DFT results

| compound | symmetry | method | result |
|---|---|---|---|
| LiScPtSn | F-43m | DFT (PBEsol) | hole effective mass mh* harmonically averaged over directions 0.350 m0; polycrystalline shear modulus in the Voigt-Reuss-Hill approximation 63.76 GPa; E_VRH 161.9 GPa; elastic stiffness coefficient c11 164.3 GPa; elastic stiffness coefficient c12 93.53 GPa |
| AlB4N5 | I-4 | TM | hole effective mass mh* harmonically averaged over directions 0.591 m0 |
| ordered CoPSe0.25S0.75 | R3 | DFT (PBEsol) | hole effective mass mh* harmonically averaged over directions 0.450 m0; polycrystalline shear modulus in the Voigt-Reuss-Hill approximation 132.9 GPa; E_VRH 317.1 GPa; maximum zone-centre vibrational frequency of the computational cell 454.9 cm^-1; energy of mixing ΔE_mix (reference states: CoPS and CoPSe, both in space group P213) 12.22 meV/atom; Poisson's ratio from the Hill-averaged bulk and shear moduli 0.193 |
| ThCaRb2S4 | P2/m | LMBJ | hole effective mass mh* harmonically averaged over directions 1.508 m0 |
| Zn4HgCdSe6 | P3m1 | r2SCAN meta-GGA | hole effective mass mh* harmonically averaged over directions 0.322 m0 |
| TlSnF3 | R-3 | r²SCAN+rVV10 | hole effective mass mh* harmonically averaged over directions 3.022 m0; polycrystalline shear modulus in the Voigt-Reuss-Hill approximation 2.41 GPa; E_VRH 7.00 GPa; elastic stiffness coefficient c11 29.34 GPa; elastic stiffness coefficient c12 26.36 GPa |
| ZrTeSe4 | C2/m | optB88-vdW | hole effective mass mh* harmonically averaged over directions 0.138 m0 |
| ordered ZnSiSb0.5As1.5 | C2 | DFT (PBEsol) | hole effective mass mh* harmonically averaged over directions 0.122 m0; polycrystalline shear modulus in the Voigt-Reuss-Hill approximation 40.47 GPa; E_VRH 101.7 GPa; maximum zone-centre vibrational frequency of the computational cell 378.4 cm^-1; energy of mixing ΔE_mix (reference states: ZnSiAs2 and ZnSiSb2, both in space group I-42d) 17.14 meV/atom; Poisson's ratio from the Hill-averaged bulk and shear moduli 0.256 |